{"formula": "In4PSb3", "sg": "R3m", "xc": "DFT (PBEsol)", "electronic density of states near the Fermi level (within about 0.2 eV) [states/eV per atom]": 0.052, "shear modulus (VRH average) [GPa]": 21.58, "Young's modulus (Voigt–Reuss–Hill average) [GPa]": 56.08, "stiffness matrix element C11 [GPa]": 78.35, "stiffness matrix element C12 [GPa]": 32.35, "stiffness matrix element C13 [GPa]": 27.67}
{"formula": "Mg3Sc3Cu2", "sg": "P-62m, hexagonal", "xc": "MS-PBEl", "electronic density of states near the Fermi level (within about 0.2 eV) [states/eV per atom]": 0.939}